First-principles data

InS2SbSe (P21/m) by r2SCAN+rVV10 -> bulk over shear modulus 1.61, longitudinal sound speed 2.93 km/s, transverse sound speed 1.71 km/s, mean sound speed 1.89 km/s, Debye temperature 190 K, minimum lattice thermal conductivity 0.40 W/(m K)
F3In2 (C2/m) by r²SCAN -> bulk over shear modulus 2.10, longitudinal sound speed 3.40 km/s, transverse sound speed 1.83 km/s, mean sound speed 2.05 km/s, Debye temperature 233 K, minimum lattice thermal conductivity 0.57 W/(m K)